Calculations on K2Mo6Se3S3 (P-3, No. 147) with DFT-PBEsol yield a rigidity modulus of 20 GPa and an elastic modulus (E) of 50 GPa. With DFT-r2SCAN, we obtain for Sc2Hf3B2C4 (P63/mmc, No. 194) a rigidity modulus of 167 GPa and an elastic modulus (E) of 394 GPa. Calculations on SrRuSb (P4/nmm) with r2SCAN+rVV10 yield a rigidity modulus of 37 GPa and an elastic modulus (E) of 94 GPa. Calculations on VO2F·H2O (Pc) with r2SCAN+rVV10 yield a rigidity modulus of 31 GPa and an elastic modulus (E) of 74 GPa. Calculations on CsGaTe2 (I4/mcm) with DFT-r2SCAN yield a rigidity modulus of 10 GPa and an elastic modulus (E) of 26 GPa. With DFT-r2SCAN, we obtain for Ca3Os4Si4 (I4/mmm, No. 139) a rigidity modulus of 57 GPa and an elastic modulus (E) of 140 GPa. Calculations on Ni4(NO2)(NO3)7 (P1, No. 1) with r2SCAN+U+rVV10 yield a rigidity modulus of 28 GPa and an elastic modulus (E) of 70 GPa. Calculations on IrPt3Si2 (Pmn21, No. 31) with DFT-r2SCAN yield a rigidity modulus of 94 GPa and an elastic modulus (E) of 250 GPa. With r2SCAN+U, we obtain for Mg2NiO3 (P63/mmc) a rigidity modulus of 114 GPa and an elastic modulus (E) of 282 GPa. With r2SCAN+rVV10, we obtain for NaLiSnWN4 (I-4, No. 82) a rigidity modulus of 44 GPa and an elastic modulus (E) of 113 GPa. With DFT-r2SCAN, we obtain for Ti6RuTe2 (P-62m, No. 189) a rigidity modulus of 59 GPa and an elastic modulus (E) of 153 GPa. With DFT-r2SCAN, we obtain for Sc2Zr3GeS10 (C2/m, No. 12) a rigidity modulus of 29 GPa and an elastic modulus (E) of 70 GPa. Calculations on Sr11CaGdBi11Cu12S36 (Pm, No. 6) with DFT-r2SCAN yield a rigidity modulus of 29 GPa and an elastic modulus (E) of 73 GPa. With DFT-r2SCAN, we obtain for Sr3SbBr3 (Pm-3m, No. 221) a rigidity modulus of 18 GPa and an elastic modulus (E) of 45 GPa. Calculations on OsBe4Ge (F-43m, No. 216) with DFT-r2SCAN yield a rigidity modulus of 89 GPa and an elastic modulus (E) of 231 GPa. Calculations on Ta3NbNi12 (P4/mmm, No. 123) with DFT-r2SCAN yield a rigidity modulus of 103 GPa and an elastic modulus (E) of 271 GPa. With DFT-r2SCAN, we obtain for K4Bi3SbO12 (R-3, No. 148) a rigidity modulus of 28 GPa and an elastic modulus (E) of 74 GPa. Calculations on magnesium telluride (MgTe) (P-3m1, No. 164) with r2SCAN+rVV10 yield a rigidity modulus of 9 GPa and an elastic modulus (E) of 24 GPa. Calculations on HgOS (P21, No. 4) with r2SCAN+rVV10 yield a rigidity modulus of 10 GPa and an elastic modulus (E) of 27 GPa. With r2SCAN+rVV10, we obtain for Ca2HgSn3As2Se2 (P-3m1, No. 164) a rigidity modulus of 20 GPa and an elastic modulus (E) of 51 GPa. Calculations on LaMgSn (Pnma, No. 62) with DFT-r2SCAN yield a rigidity modulus of 34 GPa and an elastic modulus (E) of 84 GPa. With DFT-r2SCAN, we obtain for Cu3AsS4 (P-43m, No. 215) a rigidity modulus of 31 GPa and an elastic modulus (E) of 83 GPa. Experimentally, Cu3AsS4 (phase not stated) has a shear modulus of 47.5 GPa (298 K, ultrasound) and a Young's modulus of 132 GPa (298 K). Calculations on Ti6Fe5In2 (R-3m, No. 166) with DFT-r2SCAN yield a rigidity modulus of 45 GPa and an elastic modulus (E) of 120 GPa. With DFT-r2SCAN, we obtain for AcCoSi (P213, No. 198) a rigidity modulus of 35 GPa and an elastic modulus (E) of 94 GPa. With DFT-r2SCAN, we obtain for Mn2Co2Al (I4/mmm, No. 139) a rigidity modulus of 93 GPa and an elastic modulus (E) of 226 GPa. With DFT-PBEsol, we obtain for LaNb3O9 (C2/m, No. 12) a rigidity modulus of 85 GPa and an elastic modulus (E) of 220 GPa. Calculations on Y2BiGaO7 (Imma) with DFT-r2SCAN yield a rigidity modulus of 91 GPa and an elastic modulus (E) of 233 GPa. With DFT-r2SCAN, we obtain for TaNb (P4/nmm, No. 129) a rigidity modulus of 46 GPa and an elastic modulus (E) of 128 GPa. Calculations on Sc35GeN32 (P4mm, No. 99) with DFT-r2SCAN yield a rigidity modulus of 136 GPa and an elastic modulus (E) of 326 GPa. Calculations on SmTa26C27 (P-3m1) with DFT-r2SCAN yield a rigidity modulus of 222 GPa and an elastic modulus (E) of 544 GPa. Calculations on LiTiTa3N5 (C2/m, No. 12) with DFT-r2SCAN yield a rigidity modulus of 198 GPa and an elastic modulus (E) of 482 GPa. With DFT-r2SCAN, we obtain for La11AgAl6B60 (Pmm2, No. 25) a rigidity modulus of 110 GPa and an elastic modulus (E) of 265 GPa.